{"formula": "LaAsS", "sg": "Pnma, orthorhombic", "case": "holes", "xc": "r2SCAN + SOC", "remark": "The undoped crystal's own electrons and holes change the coefficient by 10 μV/K or more up to 10¹⁸ per cm³ at 300 K, up to 10¹⁹ at 600 K and up to 10²⁰ at 900 K, and the second set's often at heavier doping and lower temperature too. Those values, of which some even have their sign reversed, hang on the gap, and on giving electrons and holes the same relaxation time. r2SCAN usually makes a gap too narrow. HSE06 gives these bands a gap of 0.11 eV", "highest power factor normalised by the relaxation time at 300 K [×10¹⁰ W/(m K² s)]": 9.4, "highest power factor normalised by the relaxation time at 600 K [×10¹⁰ W/(m K² s)]": 12, "highest power factor normalised by the relaxation time at 900 K [×10¹⁰ W/(m K² s)]": 21}
{"formula": "platinum disulfide (PtS2)", "sg": "R-3m, rhombohedral", "case": "holes", "xc": "r2SCAN + SOC", "remark": "The undoped crystal's own electrons and holes change the coefficient by 10 μV/K or more up to 10¹⁸ per cm³ at 900 K, and the second set's often at heavier doping and lower temperature too. Those values hang on the gap, and on giving electrons and holes the same relaxation time. r2SCAN usually makes a gap too narrow. HSE06 gives these bands a gap of 2.11 eV", "highest power factor normalised by the relaxation time at 300 K [×10¹⁰ W/(m K² s)]": 53, "highest power factor normalised by the relaxation time at 600 K [×10¹⁰ W/(m K² s)]": 77, "highest power factor normalised by the relaxation time at 900 K [×10¹⁰ W/(m K² s)]": 89}
{"formula": "AgPb2Br5", "sg": "C2/c", "case": "electrons", "xc": "HSE06 + SOC", "highest power factor normalised by the relaxation time at 300 K [×10¹⁰ W/(m K² s)]": 12, "highest power factor normalised by the relaxation time at 600 K [×10¹⁰ W/(m K² s)]": 17, "highest power factor normalised by the relaxation time at 900 K [×10¹⁰ W/(m K² s)]": 18}
{"formula": "magnesium antimonide (Mg3Sb2)", "sg": "P-3m1, trigonal", "case": "electrons", "xc": "r2SCAN + SOC", "remark": "The undoped crystal's own electrons and holes change the coefficient by 10 μV/K or more up to 10¹⁸ per cm³ at 600 K and up to 10¹⁹ at 900 K, and the second set's often at heavier doping and lower temperature too. Those values hang on the gap, and on giving electrons and holes the same relaxation time. r2SCAN usually makes a gap too narrow. HSE06 gives these bands a gap of 0.48 eV", "highest power factor normalised by the relaxation time at 300 K [×10¹⁰ W/(m K² s)]": 18, "highest power factor normalised by the relaxation time at 600 K [×10¹⁰ W/(m K² s)]": 57, "highest power factor normalised by the relaxation time at 900 K [×10¹⁰ W/(m K² s)]": 97}
{"formula": "La2Ti2O5S2", "sg": "I4/mmm, tetragonal", "case": "holes", "xc": "r2SCAN + SOC", "remark": "The undoped crystal's own electrons and holes change the coefficient by 10 μV/K or more up to 10¹⁸ per cm³ at 900 K, and the second set's often at heavier doping and lower temperature too. Those values hang on the gap, and on giving electrons and holes the same relaxation time. r2SCAN usually makes a gap too narrow. HSE06 gives these bands a gap of 1.98 eV", "highest power factor normalised by the relaxation time at 300 K [×10¹⁰ W/(m K² s)]": 4.8, "highest power factor normalised by the relaxation time at 600 K [×10¹⁰ W/(m K² s)]": 20, "highest power factor normalised by the relaxation time at 900 K [×10¹⁰ W/(m K² s)]": 41}
{"formula": "ScIn3S6", "sg": "R3, rhombohedral", "case": "electrons", "xc": "HSE06 + SOC", "highest power factor normalised by the relaxation time at 300 K [×10¹⁰ W/(m K² s)]": 5.1, "highest power factor normalised by the relaxation time at 600 K [×10¹⁰ W/(m K² s)]": 13, "highest power factor normalised by the relaxation time at 900 K [×10¹⁰ W/(m K² s)]": 22}
{"formula": "Ca3MoO6", "sg": "P2_1/c, monoclinic", "case": "electrons", "xc": "HSE06 + SOC", "highest power factor normalised by the relaxation time at 300 K [×10¹⁰ W/(m K² s)]": 13, "highest power factor normalised by the relaxation time at 600 K [×10¹⁰ W/(m K² s)]": 28, "highest power factor normalised by the relaxation time at 900 K [×10¹⁰ W/(m K² s)]": 34}
{"formula": "tantalum pentoxide (Ta2O5)", "sg": "Pmma, orthorhombic", "case": "electrons", "xc": "r2SCAN + SOC", "maximum PF/τ at 300 K with a Seebeck coefficient of at least 100 μV/K in magnitude [×10¹⁰ W/(m K² s)]": 5.6, "maximum PF/τ at 600 K with a Seebeck coefficient of at least 100 μV/K in magnitude [×10¹⁰ W/(m K² s)]": 23}